Simulation summary

- α-cristobalite SiO2 cut along the (101) plane and hydroxylated to 4.9 Q³ Si–OH groups per nm², etch step (*O)3SiF + NH3(g) → (*O)2SiF(NH2) + *OH (NH3 breaking the Si-O back bond), 1.63 nm² surface cell: HSE06-D3(BJ)//r2SCAN+rVV10 (remark: not checked against measurements) adsorption energy of the pre-reaction complex (negative if exothermic) -0.79 eV, E_rxn (product minus isolated reactants) 0.31 eV, product energy relative to the separated reactants at the best site found 0.22 eV
- β-Si3N4(0001) with mixed NH2 (6.0 per nm²) and NH (6.0 per nm²) termination, reaction N-H* + Si2H6 → N-SiH3* + SiH4 (first ligand exchange), 1.50 nm² surface cell: ωB97M-V//r2SCAN+rVV10 (remark: not checked against measurements) precursor-state adsorption energy before reaction (negative = bound) -0.42 eV, net reaction energy including product desorption, from separated reactants to separated products -0.81 eV, pre-desorption reaction energy, from separated reactants to adsorbed products -1.07 eV, ΔE_des of the gaseous product 0.26 eV
- Si(100)-(2×1), with one Cl on each dimer atom, etch step (*Si)2(*SiCl)SiCl + Br2(g) → (*Si)2SiBrCl + *SiBrCl (Br2 breaking the Si-Si dimer bond), 1.18 nm² cell: RPBE//r2SCAN+rVV10 (remark: not checked against measurements) adsorption energy of the pre-reaction complex (negative if exothermic) 0.13 eV
- otherwise H-covered 4H-SiC(0001) with bilayer steps, reaction AlCl3(g) → AlCl2* + Cl* (dissociative adsorption; AlCl2 goes to the C atom and Cl to the Si atom) at an atom of a step's edge and the lower terrace's nearest (bare C and bare Si), 2.62 nm² cell: HSE06-D3(BJ)//r2SCAN+rVV10 (remark: not checked against measurements) precursor-state adsorption energy before reaction (negative = bound) -4.18 eV
- adsorbate-free amorphous HfO2, etch step CHF3(g) → CF2 (near the surface, with no covalent bond to it) + F (on 1 Hf) + H (on 1 O) (CHF3 breaking its C-F bond), 1.19 nm² surface cell: ωB97M-V//r2SCAN+rVV10 (remark: not checked against measurements; one patch of a glass that a learned potential made) adsorption energy of the unreacted molecule (negative = exothermic) -0.89 eV, energy change from the separated reactants to the product -0.77 eV
- (100) surface of Si0.5Ge0.5 whose dimers each carry OH on silicon and H on germanium, on alternate sides of the row, etch step (*Ge)(*GeH)(*Si)Si(OH) + HBr(g) → (*Ge)(*GeH)(*Si)SiBr + H2O(g) (HBr replacing OH), reacting Si initially bonded to O (1.66 Å), Si (2.36 Å), Ge (2.40 Å) and Ge (2.47 Å), breaking the 1.66 Å bond, cell area 1.22 nm²: RPBE//r2SCAN+rVV10 (remark: not checked against measurements; one random arrangement of the alloy) adsorption energy of the pre-reaction complex (negative if exothermic) -0.12 eV, reaction energy ΔEr (free reactants → free products) -0.29 eV, energy change on forming the adsorbed products from the separated reactants -0.15 eV, E_des of the gaseous product -0.14 eV